Relaxed structures from a DFT study of an adlayer of CH3O on Co/Si-terminated CoSi2(110)

They can include metastable forms and reference structures, such as a clean host or a free molecule. Learned potentials proposed many of the starting structures, and made any amorphous part.

A slab (C14Co30H42O14Si60), relaxed in rev-vdW-DF2 with the first 54 atoms held:
160
Lattice="11.3475 0 0 -3.7825 10.6985 0 0 0 25" pbc="T T F"
Co 0 0 6
Si 6.935 0.446 6
Si 9.456 1.337 6
Co 5.043 1.783 6
Si 0.63 2.229 6
Si 3.152 3.12 6
Co -1.261 3.566 6
Si 5.674 4.012 6
Si 8.195 4.904 6
Co 3.783 5.349 6
Si -0.63 5.795 6
Si 1.891 6.687 6
Co -2.522 7.132 6
Si 4.413 7.578 6
Si 6.935 8.47 6
Co 2.522 8.915 6
Si -1.891 9.361 6
Si 0.63 10.253 6
Si 1.261 0.446 7.891
Co 8.195 0.892 7.891
Si 3.783 1.337 7.891
Si 6.304 2.229 7.891
Co 1.891 2.675 7.891
Si 8.826 3.12 7.891
Si 0 4.012 7.891
Co 6.935 4.458 7.891
Si 2.522 4.904 7.891
Si 5.043 5.795 7.891
Co 0.63 6.241 7.891
Si 7.565 6.687 7.891
Si -1.261 7.578 7.891
Co 5.674 8.024 7.891
Si 1.261 8.47 7.891
Si 3.782 9.361 7.891
Co -0.63 9.807 7.891
Si 6.304 10.253 7.891
Co 0 0 9.783
Si 6.935 0.446 9.783
Si 9.456 1.337 9.783
Co 5.043 1.783 9.783
Si 0.63 2.229 9.783
Si 3.152 3.12 9.783
Co -1.261 3.566 9.783
Si 5.674 4.012 9.783
Si 8.195 4.904 9.783
Co 3.783 5.349 9.783
Si -0.63 5.795 9.783
Si 1.891 6.687 9.783
Co -2.522 7.132 9.783
Si 4.413 7.578 9.783
Si 6.935 8.47 9.783
Co 2.522 8.915 9.783
Si -1.891 9.361 9.783
Si 0.63 10.253 9.783
Si 3.77 1.337 11.624
Si 6.367 2.246 11.574
Co 6.959 4.486 11.631
Si 7.575 6.718 11.645
Si 3.784 9.399 11.616
Co -0.645 9.779 11.576
Si 6.273 10.249 11.609
Si 1.246 0.478 11.671
Co 8.183 0.898 11.677
Si 8.856 3.116 11.708
Si -0.007 4.018 11.726
Si 2.564 4.934 11.718
Si 5.064 5.766 11.675
Si -1.25 7.526 11.669
Si 1.314 8.496 11.665
Co 0.69 6.305 11.825
Co 5.676 8.028 11.797
Co 1.889 2.688 11.897
Si -1.962 9.337 13.317
Si 0.651 10.262 13.263
Si 9.517 1.366 13.418
Co 5.259 1.667 13.426
Si 5.745 3.902 13.409
Si 8.293 4.86 13.388
Si 4.284 7.581 13.403
Co 7.506 10.647 13.423
Si 3.376 3.121 13.46
Co 8.802 7.126 13.512
Co 2.634 9.331 13.594
Co -1.247 3.578 13.698
Co 3.925 5.34 13.706
Si -0.466 5.669 13.656
Si 1.976 6.657 13.665
Si 6.925 8.354 13.654
Si 0.579 2.114 13.764
O -0.554 9.765 14.499
Si 6.701 0.624 14.687
O 6.976 4.322 14.655
O 1.059 5.503 14.667
O 4.304 8.75 14.684
O 3.714 2.039 14.791
O -1.062 6.848 14.829
O 7.124 7.044 14.754
O 1.725 7.947 14.81
O 8.438 0.963 14.885
O 6.782 9.554 14.976
O 1.137 1.762 15.355
H 2.203 4.13 15.652
O 3.843 5.647 15.732
H 6.573 2.675 15.807
C 1.281 4.689 15.814
H 8.23 3.371 15.949
O 10.034 3.389 15.908
C 7.159 3.596 15.886
H 0.403 4.042 15.859
C -0.551 10.123 15.898
H 2.616 0.312 16.004
H 10.109 1.113 16.037
H 4.673 3.41 16.006
H 9.171 5.546 15.984
H 5.738 6.252 16.007
H -2.954 8.704 15.996
C 4.053 2.517 16.086
C -1.492 6.389 16.105
C 6.733 6.694 16.08
C 4.271 8.505 16.099
C 7.696 9.547 16.071
H -3.084 10.472 16.058
C 9.064 0.868 16.191
C 1.449 7.853 16.21
H 0.481 10.344 16.179
O 6.309 0.307 16.307
H 3.99 7.469 16.267
H 0.395 7.628 16.358
H 7.442 5.971 16.482
H 5.27 8.697 16.492
H -0.935 9.282 16.485
H 4.588 1.728 16.616
H 3.147 2.771 16.643
H -1.991 7.216 16.633
H 3.564 9.195 16.555
H 5.16 10.558 16.578
H 6.788 4.189 16.73
H 1.384 5.304 16.715
H -0.639 6.051 16.704
H 2.073 7.082 16.674
H 1.676 8.817 16.671
C 0.982 1.873 16.751
H 6.724 7.551 16.76
H 8.617 1.604 16.858
H 7.141 9.477 17.025
H -0.015 1.589 17.104
H 1.175 2.888 17.124
C 4.01 5.336 17.073
H 1.708 1.208 17.252
C 9.959 3.687 17.254
H 4.967 4.829 17.329
H 3.209 4.688 17.489
H 9.089 4.323 17.551
C 6.437 0.655 17.671
H -0.493 4.211 17.659
H 3.997 6.261 17.702
H 6.631 1.731 17.817
H 9.861 2.766 17.883
H 7.253 0.086 18.149
H 5.496 0.402 18.189

A slab (C14Co30H42O14Si60), relaxed in rev-vdW-DF2 with the first 54 atoms held:
160
Lattice="11.3475 0 0 -3.7825 10.6985 0 0 0 25" pbc="T T F"
Co 0 0 6
Si 6.935 0.446 6
Si 9.456 1.337 6
Co 5.043 1.783 6
Si 0.63 2.229 6
Si 3.152 3.12 6
Co -1.261 3.566 6
Si 5.674 4.012 6
Si 8.195 4.904 6
Co 3.783 5.349 6
Si -0.63 5.795 6
Si 1.891 6.687 6
Co -2.522 7.132 6
Si 4.413 7.578 6
Si 6.935 8.47 6
Co 2.522 8.915 6
Si -1.891 9.361 6
Si 0.63 10.253 6
Si 1.261 0.446 7.891
Co 8.195 0.892 7.891
Si 3.783 1.337 7.891
Si 6.304 2.229 7.891
Co 1.891 2.675 7.891
Si 8.826 3.12 7.891
Si 0 4.012 7.891
Co 6.935 4.458 7.891
Si 2.522 4.904 7.891
Si 5.043 5.795 7.891
Co 0.63 6.241 7.891
Si 7.565 6.687 7.891
Si -1.261 7.578 7.891
Co 5.674 8.024 7.891
Si 1.261 8.47 7.891
Si 3.782 9.361 7.891
Co -0.63 9.807 7.891
Si 6.304 10.253 7.891
Co 0 0 9.783
Si 6.935 0.446 9.783
Si 9.456 1.337 9.783
Co 5.043 1.783 9.783
Si 0.63 2.229 9.783
Si 3.152 3.12 9.783
Co -1.261 3.566 9.783
Si 5.674 4.012 9.783
Si 8.195 4.904 9.783
Co 3.783 5.349 9.783
Si -0.63 5.795 9.783
Si 1.891 6.687 9.783
Co -2.522 7.132 9.783
Si 4.413 7.578 9.783
Si 6.935 8.47 9.783
Co 2.522 8.915 9.783
Si -1.891 9.361 9.783
Si 0.63 10.253 9.783
Si 3.747 1.338 11.616
Si 6.383 2.236 11.562
Co 6.965 4.471 11.623
Si 1.253 8.479 11.629
Si 3.83 9.416 11.595
Co -0.701 9.786 11.559
Si 6.267 10.25 11.58
Si 1.198 0.45 11.69
Co 8.199 0.913 11.691
Si 8.879 3.119 11.714
Si -0.009 4.01 11.729
Si 2.566 4.9 11.727
Si 5.075 5.791 11.706
Si 7.588 6.704 11.669
Si -1.255 7.509 11.668
Co 0.682 6.28 11.797
Co 5.751 8.039 11.904
Co 1.842 2.646 11.972
Si 0.566 10.25 13.24
Si -1.983 9.303 13.317
Si 9.544 1.342 13.439
Co 5.322 1.571 13.409
Si 5.749 3.852 13.387
Si 8.314 4.849 13.389
Si 4.159 7.685 13.39
Co 2.55 9.353 13.428
Co 7.459 10.481 13.443
Si 3.401 3.059 13.475
Co 8.813 7.088 13.502
Si -0.511 5.722 13.639
Si 1.957 6.691 13.642
Co -1.209 3.569 13.714
Co 3.919 5.28 13.677
Si 0.585 1.945 13.841
Si 6.618 8.38 14.079
O -0.608 9.806 14.491
Si 6.831 0.453 14.638
O 6.972 4.319 14.636
O 1.07 5.515 14.633
O 3.775 1.961 14.786
O -0.999 6.913 14.847
O 1.747 7.986 14.805
O 8.532 0.935 14.93
O 5.028 8.105 14.878
O 7.399 7.188 14.995
O 6.885 9.704 15.234
O 1.175 1.733 15.43
H 2.254 4.134 15.57
H 6.672 2.592 15.707
O 3.959 5.659 15.676
C 7.175 3.556 15.845
H 0.466 4.037 15.831
C 1.336 4.692 15.763
H 8.257 3.415 15.932
O 10.085 3.438 15.886
C -0.487 10.053 15.908
H 4.729 3.352 15.982
H 9.307 5.601 16.047
H 5.91 6.199 16.019
H 2.718 0.246 16.137
C 4.127 2.446 16.075
C -1.366 6.453 16.139
H 3.815 9.232 16.097
H 0.571 10.225 16.117
H 10.117 1.273 16.165
C 6.903 6.614 16.21
C 1.626 7.853 16.223
C 4.561 8.443 16.193
O 6.353 0.244 16.264
C 9.084 0.963 16.27
H -2.937 8.727 16.255
C 7.777 9.617 16.334
H -2.943 10.498 16.342
H 7.589 5.837 16.539
H 0.585 7.66 16.485
H -0.852 9.179 16.454
H 4.694 1.671 16.592
H 3.226 2.682 16.644
H 2.259 7.038 16.583
H 4.133 7.547 16.626
H 6.735 4.082 16.7
H 1.462 5.297 16.669
H -0.486 6.127 16.704
H -1.86 7.267 16.691
H 1.939 8.791 16.69
H 5.219 10.672 16.712
C 1.05 1.912 16.82
H 5.411 8.781 16.786
H 8.544 1.698 16.864
C 4.045 5.279 17.006
H 6.862 7.373 17.006
H 1.242 2.945 17.139
H 0.065 1.631 17.21
C 10.002 3.733 17.233
H 1.792 1.278 17.337
H 3.281 4.546 17.336
H 5.025 4.846 17.308
H 7.203 9.57 17.28
H 9.119 4.349 17.529
C 6.465 0.482 17.645
H -0.461 4.275 17.636
H 3.904 6.154 17.688
H 6.652 1.546 17.877
H 9.922 2.811 17.86
H 5.517 0.191 18.135
H 3.493 10.581 18.097

A slab (C14Co30H42O14Si60), relaxed in rev-vdW-DF2 with the first 54 atoms held:
160
Lattice="11.3475 0 0 -3.7825 10.6985 0 0 0 25" pbc="T T F"
Co 0 0 6
Si 6.935 0.446 6
Si 9.456 1.337 6
Co 5.043 1.783 6
Si 0.63 2.229 6
Si 3.152 3.12 6
Co -1.261 3.566 6
Si 5.674 4.012 6
Si 8.195 4.904 6
Co 3.783 5.349 6
Si -0.63 5.795 6
Si 1.891 6.687 6
Co -2.522 7.132 6
Si 4.413 7.578 6
Si 6.935 8.47 6
Co 2.522 8.915 6
Si -1.891 9.361 6
Si 0.63 10.253 6
Si 1.261 0.446 7.891
Co 8.195 0.892 7.891
Si 3.783 1.337 7.891
Si 6.304 2.229 7.891
Co 1.891 2.675 7.891
Si 8.826 3.12 7.891
Si 0 4.012 7.891
Co 6.935 4.458 7.891
Si 2.522 4.904 7.891
Si 5.043 5.795 7.891
Co 0.63 6.241 7.891
Si 7.565 6.687 7.891
Si -1.261 7.578 7.891
Co 5.674 8.024 7.891
Si 1.261 8.47 7.891
Si 3.782 9.361 7.891
Co -0.63 9.807 7.891
Si 6.304 10.253 7.891
Co 0 0 9.783
Si 6.935 0.446 9.783
Si 9.456 1.337 9.783
Co 5.043 1.783 9.783
Si 0.63 2.229 9.783
Si 3.152 3.12 9.783
Co -1.261 3.566 9.783
Si 5.674 4.012 9.783
Si 8.195 4.904 9.783
Co 3.783 5.349 9.783
Si -0.63 5.795 9.783
Si 1.891 6.687 9.783
Co -2.522 7.132 9.783
Si 4.413 7.578 9.783
Si 6.935 8.47 9.783
Co 2.522 8.915 9.783
Si -1.891 9.361 9.783
Si 0.63 10.253 9.783
Si 8.766 3.039 11.536
Si 1.246 0.511 11.648
Si 3.779 1.338 11.629
Si 6.368 2.265 11.59
Si 0.092 4.04 11.594
Co 5.693 7.979 11.609
Si 1.276 8.455 11.646
Si 3.862 9.364 11.563
Co -0.73 9.826 11.621
Si 6.273 10.284 11.645
Co 8.144 0.856 11.677
Si 5.099 5.76 11.725
Si 7.623 6.748 11.716
Si -1.28 7.594 11.725
Co 1.918 2.701 11.845
Si 2.587 4.943 11.75
Co 7.091 4.544 11.921
Co 0.644 6.281 11.902
Si 0.689 10.194 13.216
Co 9.923 3.798 13.275
Co -0.047 0.13 13.443
Co 5.346 1.506 13.417
Si 9.519 1.529 13.36
Si 4.38 7.677 13.393
Si 6.969 8.595 13.351
Co 2.694 9.281 13.431
Si 3.378 3.034 13.485
Si 5.754 3.737 13.544
Co -2.547 7.361 13.646
Si -1.93 9.477 13.615
Si 0.413 2.443 13.656
Co 3.958 5.291 13.713
Si 2.035 6.662 13.696
Si -0.376 5.638 13.856
Si 8.104 4.737 14.031
O -0.334 9.677 14.534
Si 6.924 0.443 14.635
O 5.661 8.072 14.624
O 3.716 1.858 14.736
O 1.135 5.481 14.8
O -0.966 6.926 14.844
O 1.781 8.003 14.795
O 8.545 1.162 14.861
O 6.847 3.896 14.976
O 7.917 6.146 14.971
O -2.617 10.399 15.035
O 1.125 2.582 15.17
O 4.221 5.639 15.731
H 10.298 0.823 15.84
H 4.469 9.295 15.775
C 5.276 8.571 15.924
H 8 8.661 15.879
C -0.089 9.923 15.936
H 4.397 3.353 15.995
H 0.96 10.194 16.043
C 9.299 1.171 16.11
C 4.008 2.333 16.055
H 6.198 5.984 16.09
H 2.12 4.331 16.171
C 1.296 5.036 16.171
C 7.25 6.231 16.245
H 3.025 7.186 16.228
C 2.25 7.95 16.155
C -3.037 9.672 16.177
H 3.057 0.05 16.258
O 6.561 0.235 16.277
H 6.698 2.305 16.262
C 6.928 3.363 16.328
C -1.154 6.724 16.269
H 2.645 8.926 16.416
H 6.125 9.05 16.399
H 4.75 1.673 16.509
H 9.336 2.202 16.503
C 0.725 2.302 16.511
H 0.352 4.586 16.493
H -1.447 5.695 16.541
H 4.93 7.721 16.516
H -0.303 9.008 16.49
H 7.334 7.255 16.615
H -1.911 7.428 16.619
H 0.74 1.227 16.697
H 3.093 2.321 16.655
H 7.959 3.562 16.698
H 7.478 10.184 16.672
H 8.845 0.474 16.813
H -0.247 2.761 16.754
H 1.534 5.875 16.821
H -0.213 6.96 16.776
H 1.411 7.736 16.828
H -2.229 9.584 16.916
H 6.187 3.87 16.95
H 7.762 5.573 16.96
C 4.166 5.408 17.103
H 1.453 2.756 17.2
O 9.609 3.979 17.38
H 3.733 4.437 17.417
H 5.169 5.458 17.582
H 3.558 6.174 17.644
C 6.688 0.301 17.68
H 7.091 1.27 18.018
H 5.692 0.155 18.136
H 3.569 10.199 18.055
C 9.464 3.508 18.662
H 10.104 2.608 18.886
H 8.412 3.18 18.905
H 9.723 4.256 19.449

A slab (C14Co30H42O14Si60), relaxed in rev-vdW-DF2 with the first 54 atoms held:
160
Lattice="11.3475 0 0 -3.7825 10.6985 0 0 0 25" pbc="T T F"
Co 0 0 6
Si 6.935 0.446 6
Si 9.456 1.337 6
Co 5.043 1.783 6
Si 0.63 2.229 6
Si 3.152 3.12 6
Co -1.261 3.566 6
Si 5.674 4.012 6
Si 8.195 4.904 6
Co 3.783 5.349 6
Si -0.63 5.795 6
Si 1.891 6.687 6
Co -2.522 7.132 6
Si 4.413 7.578 6
Si 6.935 8.47 6
Co 2.522 8.915 6
Si -1.891 9.361 6
Si 0.63 10.253 6
Si 1.261 0.446 7.891
Co 8.195 0.892 7.891
Si 3.783 1.337 7.891
Si 6.304 2.229 7.891
Co 1.891 2.675 7.891
Si 8.826 3.12 7.891
Si 0 4.012 7.891
Co 6.935 4.458 7.891
Si 2.522 4.904 7.891
Si 5.043 5.795 7.891
Co 0.63 6.241 7.891
Si 7.565 6.687 7.891
Si -1.261 7.578 7.891
Co 5.674 8.024 7.891
Si 1.261 8.47 7.891
Si 3.782 9.361 7.891
Co -0.63 9.807 7.891
Si 6.304 10.253 7.891
Co 0 0 9.783
Si 6.935 0.446 9.783
Si 9.456 1.337 9.783
Co 5.043 1.783 9.783
Si 0.63 2.229 9.783
Si 3.152 3.12 9.783
Co -1.261 3.566 9.783
Si 5.674 4.012 9.783
Si 8.195 4.904 9.783
Co 3.783 5.349 9.783
Si -0.63 5.795 9.783
Si 1.891 6.687 9.783
Co -2.522 7.132 9.783
Si 4.413 7.578 9.783
Si 6.935 8.47 9.783
Co 2.522 8.915 9.783
Si -1.891 9.361 9.783
Si 0.63 10.253 9.783
Si 3.747 1.337 11.616
Si 6.382 2.236 11.562
Co 6.966 4.47 11.624
Si 1.253 8.479 11.629
Si 3.83 9.415 11.594
Co -0.701 9.785 11.559
Si 6.267 10.25 11.58
Si 1.198 0.449 11.69
Co 8.199 0.912 11.692
Si 8.878 3.119 11.714
Si -0.008 4.01 11.729
Si 2.566 4.9 11.727
Si 5.075 5.79 11.705
Si 7.588 6.703 11.668
Si -1.254 7.508 11.668
Co 0.683 6.28 11.798
Co 5.751 8.038 11.902
Co 1.842 2.646 11.971
Si 0.567 10.248 13.24
Si -1.983 9.302 13.318
Si 9.544 1.341 13.44
Co 5.321 1.57 13.408
Si 5.749 3.85 13.387
Si 8.313 4.848 13.39
Si 4.159 7.683 13.387
Co 2.552 9.354 13.427
Co 7.458 10.48 13.444
Si 3.402 3.057 13.473
Co 8.813 7.085 13.502
Si -0.513 5.722 13.636
Si 1.958 6.689 13.643
Co -1.209 3.568 13.714
Co 3.919 5.278 13.676
Si 0.584 1.947 13.84
Si 6.619 8.38 14.078
O -0.607 9.802 14.491
Si 6.829 0.453 14.639
O 6.972 4.318 14.637
O 1.071 5.514 14.633
O 3.773 1.961 14.786
O -0.997 6.913 14.847
O 1.756 7.984 14.806
O 8.531 0.933 14.931
O 5.027 8.104 14.875
O 7.399 7.189 14.994
O 6.883 9.703 15.235
O 1.174 1.733 15.429
H 2.253 4.134 15.573
H 6.668 2.592 15.71
O 3.959 5.656 15.675
C 7.174 3.554 15.846
H 0.465 4.039 15.832
C 1.335 4.692 15.765
H 8.256 3.41 15.931
O 10.084 3.434 15.887
C -0.492 10.054 15.908
H 4.728 3.353 15.979
H 9.311 5.598 16.046
H 5.911 6.195 16.016
H 2.712 0.248 16.131
C 4.126 2.448 16.073
C -1.365 6.453 16.139
H 3.814 9.231 16.092
H 0.565 10.229 16.119
H 10.115 1.268 16.169
C 6.903 6.612 16.208
C 1.624 7.855 16.223
C 4.558 8.44 16.189
O 6.349 0.245 16.264
C 9.082 0.959 16.272
H -2.94 8.728 16.259
C 7.772 9.617 16.337
H -2.95 10.499 16.349
H 7.591 5.837 16.536
H 0.581 7.667 16.478
H -0.858 9.182 16.456
H 4.693 1.674 16.592
H 3.225 2.685 16.642
H 2.252 7.038 16.59
H 4.126 7.543 16.618
H 6.737 4.083 16.701
H 1.461 5.298 16.67
H -0.485 6.13 16.706
H -1.863 7.266 16.688
H 1.937 8.793 16.69
H 5.214 10.668 16.713
C 1.049 1.913 16.818
H 5.407 8.774 16.785
H 8.542 1.696 16.866
C 4.045 5.278 17.005
H 6.859 7.37 17.006
H 1.242 2.946 17.136
H 0.065 1.633 17.208
C 10 3.731 17.234
H 1.793 1.279 17.336
H 3.281 4.547 17.338
H 5.025 4.843 17.306
H 7.195 9.566 17.281
H 9.116 4.348 17.528
C 6.462 0.481 17.646
H -0.464 4.275 17.636
H 3.908 6.155 17.686
H 6.647 1.545 17.88
H 9.92 2.81 17.862
H 5.514 0.188 18.135
H 3.491 10.58 18.097

A slab (C15Co30H45O15Si60), relaxed in rev-vdW-DF2 with the first 54 atoms held:
165
Lattice="11.3475 0 0 -3.7825 10.6985 0 0 0 25" pbc="T T F"
Co 0 0 6
Si 6.935 0.446 6
Si 9.456 1.337 6
Co 5.043 1.783 6
Si 0.63 2.229 6
Si 3.152 3.12 6
Co -1.261 3.566 6
Si 5.674 4.012 6
Si 8.195 4.904 6
Co 3.783 5.349 6
Si -0.63 5.795 6
Si 1.891 6.687 6
Co -2.522 7.132 6
Si 4.413 7.578 6
Si 6.935 8.47 6
Co 2.522 8.915 6
Si -1.891 9.361 6
Si 0.63 10.253 6
Si 1.261 0.446 7.891
Co 8.195 0.892 7.891
Si 3.783 1.337 7.891
Si 6.304 2.229 7.891
Co 1.891 2.675 7.891
Si 8.826 3.12 7.891
Si 0 4.012 7.891
Co 6.935 4.458 7.891
Si 2.522 4.904 7.891
Si 5.043 5.795 7.891
Co 0.63 6.241 7.891
Si 7.565 6.687 7.891
Si -1.261 7.578 7.891
Co 5.674 8.024 7.891
Si 1.261 8.47 7.891
Si 3.782 9.361 7.891
Co -0.63 9.807 7.891
Si 6.304 10.253 7.891
Co 0 0 9.783
Si 6.935 0.446 9.783
Si 9.456 1.337 9.783
Co 5.043 1.783 9.783
Si 0.63 2.229 9.783
Si 3.152 3.12 9.783
Co -1.261 3.566 9.783
Si 5.674 4.012 9.783
Si 8.195 4.904 9.783
Co 3.783 5.349 9.783
Si -0.63 5.795 9.783
Si 1.891 6.687 9.783
Co -2.522 7.132 9.783
Si 4.413 7.578 9.783
Si 6.935 8.47 9.783
Co 2.522 8.915 9.783
Si -1.891 9.361 9.783
Si 0.63 10.253 9.783
Si 8.722 3.156 11.545
Si 0.063 4.061 11.532
Co 6.931 4.505 11.614
Si -1.249 7.61 11.618
Co 5.7 7.967 11.624
Si 3.806 9.391 11.618
Co -0.65 9.793 11.644
Si 6.264 10.177 11.567
Si 1.266 0.461 11.749
Si 3.768 1.372 11.675
Si 6.351 2.192 11.656
Co 1.87 2.712 11.747
Si 2.509 4.975 11.706
Si 5.007 5.774 11.729
Si 7.651 6.67 11.731
Si 1.289 8.445 11.743
Co 8.284 0.896 11.769
Co 0.484 6.195 12.211
Co -1.413 4.178 13.23
Si 0.751 10.361 13.316
Co 11.066 0.148 13.407
Si 0.333 2.47 13.447
Si 3.268 3.161 13.436
Si 5.682 4.021 13.39
Si 4.46 7.562 13.436
Si 7.07 8.446 13.355
Co 5.186 1.821 13.532
Si 9.354 1.926 13.527
Co 2.687 9.068 13.515
Co -2.337 7.242 13.557
Co 3.713 5.366 13.692
Si 2.038 6.907 13.668
Si -2.266 9.519 14.171
Si -0.142 5.583 14.401
Si 8.481 5.123 14.612
O 5.928 7.829 14.591
O -0.512 10.026 14.606
O 6.734 4.683 14.721
O 3.426 2.141 14.808
Si 6.651 1.188 15.044
O 1.626 7.914 15.014
O 8.351 1.854 15.064
O 0.768 2.624 15.057
O -0.981 6.944 15.075
O 3.345 10.243 15.068
H 5.406 10.123 15.357
H -0.163 0.804 15.464
O 0.858 5.206 15.677
O 3.941 5.83 15.653
H 1.568 0.899 15.816
O -2.687 9.277 15.801
C 0.643 1.48 15.859
H 5.216 3.993 15.88
H 7.275 7.059 15.945
C 4.464 9.901 15.89
H 3.158 3.778 16.031
C 6.237 4.311 16.034
C 6.291 7.543 15.961
C -0.075 10.283 15.965
H 1.015 10.31 15.953
C 3.387 2.719 16.125
H 9.832 2.883 16.091
H 4.403 8.838 16.101
H 3.328 0.538 16.316
C 9.084 2.134 16.336
O 8.74 5.019 16.259
H 5.513 6.885 16.341
H 6.836 3.501 16.436
H 3.129 7.707 16.426
C 2.056 7.863 16.369
C -1.058 7.15 16.491
H 6.358 8.474 16.53
O 6.255 1.459 16.643
H 4.346 2.542 16.624
H -0.425 9.49 16.616
H 9.542 1.219 16.7
H 2.597 2.245 16.719
H 6.255 5.178 16.686
H -2.07 7.445 16.75
H -0.357 7.929 16.785
H 4.434 10.443 16.843
H 0.365 1.765 16.898
H -0.437 4.109 16.936
C 0.565 4.542 16.912
H 1.56 7.03 16.875
H 1.788 8.804 16.861
C 3.751 5.582 17.015
H -0.796 6.248 17.028
H 8.374 2.512 17.069
H 1.278 3.737 17.084
C -2.973 9.692 17.114
H 7.412 10.223 17.178
H 2.702 5.412 17.29
H 4.319 4.722 17.427
H -2.201 10.352 17.542
C 8.474 5.125 17.647
H 4.085 6.457 17.622
H 0.66 5.255 17.751
H -3.045 8.802 17.766
H 2.402 10.435 17.84
C 6.28 0.832 17.912
H 7.983 6.081 17.898
H 7.832 4.305 17.999
H 9.419 5.044 18.204
H 7.217 1.063 18.45
H 5.433 1.214 18.506
O -0.719 2.33 18.515
H 9.634 0.526 18.913
C 10.329 1.306 19.359
H -0.122 0.722 19.704
H 9.817 1.634 20.3

A slab (C15Co30H45O15Si60), relaxed in rev-vdW-DF2 with the first 54 atoms held:
165
Lattice="11.3475 0 0 -3.7825 10.6985 0 0 0 25" pbc="T T F"
Co 0 0 6
Si 6.935 0.446 6
Si 9.456 1.337 6
Co 5.043 1.783 6
Si 0.63 2.229 6
Si 3.152 3.12 6
Co -1.261 3.566 6
Si 5.674 4.012 6
Si 8.195 4.904 6
Co 3.783 5.349 6
Si -0.63 5.795 6
Si 1.891 6.687 6
Co -2.522 7.132 6
Si 4.413 7.578 6
Si 6.935 8.47 6
Co 2.522 8.915 6
Si -1.891 9.361 6
Si 0.63 10.253 6
Si 1.261 0.446 7.891
Co 8.195 0.892 7.891
Si 3.783 1.337 7.891
Si 6.304 2.229 7.891
Co 1.891 2.675 7.891
Si 8.826 3.12 7.891
Si 0 4.012 7.891
Co 6.935 4.458 7.891
Si 2.522 4.904 7.891
Si 5.043 5.795 7.891
Co 0.63 6.241 7.891
Si 7.565 6.687 7.891
Si -1.261 7.578 7.891
Co 5.674 8.024 7.891
Si 1.261 8.47 7.891
Si 3.782 9.361 7.891
Co -0.63 9.807 7.891
Si 6.304 10.253 7.891
Co 0 0 9.783
Si 6.935 0.446 9.783
Si 9.456 1.337 9.783
Co 5.043 1.783 9.783
Si 0.63 2.229 9.783
Si 3.152 3.12 9.783
Co -1.261 3.566 9.783
Si 5.674 4.012 9.783
Si 8.195 4.904 9.783
Co 3.783 5.349 9.783
Si -0.63 5.795 9.783
Si 1.891 6.687 9.783
Co -2.522 7.132 9.783
Si 4.413 7.578 9.783
Si 6.935 8.47 9.783
Co 2.522 8.915 9.783
Si -1.891 9.361 9.783
Si 0.63 10.253 9.783
Si 1.331 0.499 11.516
Si 2.381 4.842 11.495
Si 3.924 9.387 11.489
Co 8.202 0.858 11.634
Si 6.35 2.154 11.609
Co 1.916 2.662 11.64
Si -1.182 7.62 11.626
Si 3.86 1.448 11.704
Si 8.698 3.161 11.679
Si -0.014 3.876 11.697
Si 4.959 5.922 11.722
Si 7.544 6.584 11.681
Si 1.315 8.658 11.686
Si 6.423 10.354 11.715
Co -0.622 9.897 11.808
Co 5.762 8.073 11.855
Co 0.828 6.402 11.966
Co 6.656 4.394 12.126
Co 0.31 1.398 13.345
Si 9.489 1.351 13.324
Si -0.754 5.684 13.299
Co 3.291 5.727 13.263
Co 2.756 9.598 13.333
Co -2.468 7.119 13.42
Co 5.22 2.133 13.472
Si 3.062 3.206 13.457
Co 10.051 3.564 13.538
Si 4.252 7.817 13.544
Si 7.071 8.714 13.528
Si -1.953 9.497 13.512
Si 0.763 10.468 13.56
Si 8.1 4.91 13.716
Si 5.111 4.5 13.85
Si 1.833 7.522 13.813
O 1.426 0.178 14.467
O 3.538 2.102 14.729
O 1.797 3.8 14.675
O -1.417 8.316 14.656
Si 0.314 2.95 14.84
O 7.651 6.206 14.763
O 8.901 0.707 14.919
Si 7.192 0.116 15.051
O 8.625 3.875 15.068
H 2.784 5.518 15.142
O 4.828 7.758 15.137
O 0.179 10.29 15.133
O 7.08 9.064 15.183
O 6.5 1.669 15.275
H 0.977 5.506 15.32
O 1.132 7.565 15.384
O 5.253 4.61 15.549
C 1.896 4.947 15.483
C 1.486 0.27 15.881
H 10.67 0.899 15.915
C -1.596 8.145 16.045
C 9.636 1.186 16.067
H 1.552 1.316 16.145
C 3.605 2.321 16.131
H 9.532 2.263 16.108
H 9.395 5.502 16.139
C 7.213 6.267 16.106
H 6.239 6.736 16.066
H 3.552 6.593 16.237
C 3.952 7.603 16.218
H 3.131 8.317 16.161
H 6.737 3.408 16.304
C 9.208 4.432 16.258
H -1.455 7.085 16.267
H 1.619 9.433 16.307
C 0.897 10.247 16.326
H -3.176 10.53 16.33
H -1.424 10.459 16.26
H 4.583 2.695 16.384
H -2.588 8.46 16.369
H 5.459 9.522 16.407
H 5.189 0.489 16.538
C 6.783 2.344 16.505
O 0.488 3.022 16.544
H 2.839 3.02 16.47
H -1.176 3.978 16.455
H 1.992 4.668 16.538
H 7.115 5.271 16.522
C 6.467 9.131 16.455
H -0.839 8.703 16.591
H 3.439 1.385 16.659
H 7.905 6.837 16.731
C 1.065 7.153 16.73
O 3.704 10.375 16.66
H 7.766 2.092 16.903
C 4.875 4.818 16.892
H 0.28 6.396 16.891
H 9.236 0.725 16.967
H 3.794 4.76 17.048
H 6.438 8.167 16.961
H 8.545 4.265 17.12
H 2.004 6.729 17.112
H 7.064 9.778 17.12
H 4.491 7.767 17.165
H 0.2 10.081 17.173
H 6.047 2.068 17.28
H 5.217 5.788 17.265
H 0.825 8.01 17.375
H 5.336 4.054 17.54
C 0.187 2.548 17.825
H 0.376 1.463 17.92
C 3.331 10.223 17.991
H -0.866 2.739 18.105
H 2.857 9.24 18.172
H 6.413 0.306 18.333
H 0.832 3.07 18.554
H 4.234 10.276 18.631
